First-principles data

Q: What does DD-r2SCANH give for SrPbZn2O2S2 (space group P3m1)?
A: The theoretical smallest direct gap is 3.825 eV and the median energy of the optical transitions is 7.509 eV.

Task: estimate the B3PW91 result for C6H4ClN3 (space group P-1) (at 0.5 gigapascals).
Answer: theoretical smallest direct gap 4.128 eV

Task: estimate the r²SCAN result for AuLuBaS2Te (space group Cmcm).
Answer: theoretical smallest direct gap 0.997 eV

Q: What does PBEsol0 give for GaCdAgTe2Se (space group Cc) ((100)-plane biaxial strain: +3%, cell clamped out of plane)?
A: The theoretical smallest direct gap is 1.392 eV.